| Formula | Case | Theory | Remark | Result |
|---|---|---|---|---|
| β-Si3N4(0001) with surface group densities of 6.0 nm⁻² for OH and 6.0 nm⁻² for NH | etch step (*N)2(*NH)Si(OH) + H2O(g) → (*N)2Si(OH)2···*NH2 (H2O adding across the Si-N back bond (to *NH)), periodic slab with a lateral area of 1.50 nm² | RPBE//r²SCAN+rVV10 | r2SCAN+rVV10 missed its lab check on barriers; the surface is metastable, as it has a lower form | reaction barrier measured from the adsorbed initial state 2.28 eV; ΔE‡ measured from the separated reactants 2.05 eV; reverse barrier height 0.40 eV |
| α-cristobalite SiO2(101) with 4.9 single silanols per nm² | reaction O-Hf(C5H5)(OH)2* + H2O → O-Hf(OH)3* + CpH (co-reactant's ligand exchange; following O-H* + HfCp(NMe2)3 → O-Hf(C5H5)(NMe2)2* + HNMe2 and then O-Hf(C5H5)(NMe2)2* + H2O → O-Hf(C5H5)(NMe2)(OH)* + HNMe2 and then O-Hf(C5H5)(NMe2)(OH)* + H2O → O-Hf(C5H5)(OH)2* + HNMe2; the grafted Hf is bonded to one O of the surface), 1.63 nm² cell | r²SCAN+rVV10 | this method missed its lab check on barriers; a higher saddle may lie on the way | activation energy with respect to the adsorbed reactant 1.25 eV; apparent barrier referenced to separated reactants 0.50 eV; backward barrier from the adsorbed products 0.59 eV |
| amorphous Al2O3 with 7.2×10¹⁴ OH/cm² | reaction SiMe2(nBu)(NMe2) → SiMe2(nBu)* + NMe2* (SiMe2(nBu)(NMe2) = butyl(dimethylamino)dimethylsilane), lateral cell area: 2.22 nm² | optB88-vdW//r²SCAN+rVV10 | r2SCAN+rVV10 missed its lab check on barriers; one patch of a glass that a learned potential made; the slab has a lower form | energy barrier with respect to the adsorbed state 1.54 eV; transition-state energy referenced to the reactants at infinite separation -0.06 eV |
| (2×1)-reconstructed Si(100) surface with each dimer atom capped by a single F | etch step (*Si)2(*SiF)SiF + NH3(g) → (*Si)2(*SiF)Si(NH2) + HF(g) (NH3 replacing F), periodic slab with a lateral area of 1.18 nm² | HSE06-D3(BJ)//r²SCAN+rVV10 with a ωB97M-V cluster correction | r2SCAN+rVV10 missed its lab check on barriers | reaction barrier measured from the adsorbed initial state 0.63 eV; ΔE‡ measured from the separated reactants 0.07 eV; backward barrier from a reaction intermediate 0.39 eV; maximum energy increase from any state to any later state along the reaction path, counting desorption 1.07 eV |
| bare a-InGaZnO4 | etch step *In + *OH + HCl(g) → *In-Cl + H2O(g) (HCl turning OH into H2O, with its Cl going to In; once the site has reacted with 1 HCl), lateral cell area of 1.16 nm² | ωB97M-V//r²SCAN+rVV10 | not checked against measurements; one patch of a glass that a learned potential made; the reference surface relaxed to a lower form | reaction barrier with respect to the adsorbed reactant 0.51 eV; energy of the TS referenced to the separated reactants -0.06 eV |
| bare Mo(110) | reaction MoCl5 → MoCl5* (between the inhibitors) at a full inhibitor layer of butanethiol (bound by BuSH → C4H9S* + ½ H2; 5.9 per nm²), less one molecule per cell,, 1.54 nm² cell | rev-vdW-DF2//r²SCAN+rVV10 | not checked against measurements; the adsorbed precursor is ionized, so this holds only at about one per cell; the inhibitors move aside, over an unknown barrier; the top may be a constrained point on the way into the layer | energy barrier with respect to the adsorbed state 0.69 eV |
| stepped 4H-SiC(0001) surface with bilayer steps, H-terminated except at the reaction site | reaction H2(g) + Cl* → H* + HCl(g) (exchange with a surface group; the two bonds swap partners) at a surface C atom at a step's edge, neighbouring C capped by H, 2.62 nm² simulation cell | HSE06-D3(BJ)//r²SCAN+rVV10 with a ωB97M-V cluster correction | not checked against measurements; other bonds change too | activation energy with respect to the adsorbed reactant 3.05 eV; apparent barrier referenced to separated reactants 2.98 eV; backward barrier from the adsorbed products 4.38 eV |
| bare ruthenium(0001) | reaction CH3O3S* + H2 → MeSO3H + H* at a full inhibitor layer of methanesulfonic acid (bound by MeSO3H → CH3SO3* + ½ H2; 5.7 per nm²), lateral cell area: 1.57 nm² | RPBE//r²SCAN+rVV10 | r2SCAN+rVV10 missed its lab check on layers' densities and losses; a higher saddle may lie on the way; the reference surface relaxed to a lower form | energy barrier with respect to the adsorbed state 1.14 eV; transition-state energy referenced to the reactants at infinite separation 0.98 eV |
| bare copper(111) | reaction Co(CO)3(NO) → Co(CO)2(NO)* + CO*, lateral cell area: 0.88 nm² | r²SCAN+rVV10 | this method missed its lab check on barriers | energy barrier with respect to the adsorbed state 0.20 eV; transition-state energy referenced to the reactants at infinite separation -0.90 eV |
| otherwise clean Si(001)-2×1 | reaction H* + H* → H2(g) (recombinative desorption) at neighbouring atoms of two dimers in one row (Ge-H and Ge-H), 2.36 nm² cell | RPBE//r²SCAN+rVV10 | r2SCAN+rVV10 missed its lab check on barriers; a state with two lone dangling bonds may have a lower, spin-polarized form | E_act 1.45 eV; backward barrier from the adsorbed products 0.90 eV |
| TiN(111), with a full layer of NH in the places of the next N | reaction N-H* + HfCl4 → N-HfCl3* + HCl (first ligand exchange), 0.93 nm² slab cell | r²SCAN+rVV10 | this method missed its lab check on barriers | activation energy with respect to the adsorbed reactant 0.41 eV; apparent barrier referenced to separated reactants -1.14 eV; backward barrier from the adsorbed products 0.50 eV; energetic span δE, max(E_j − E_i) with state j after state i, desorption included 0.44 eV |
| (10-10) face of GaN with no preadsorbed species | etch step *NH2 + *NH → *N + NH3(g) (NH3 forming from NH2 and a neighbouring NH; once the site has reacted with 3 HF), periodic slab with a lateral area of 0.99 nm² | HSE06-D3(BJ)//r²SCAN+rVV10 | not checked against measurements; the initial surface may have a lower form | forward barrier height ΔE‡ 3.28 eV; backward barrier from the surface-bound products 0.70 eV |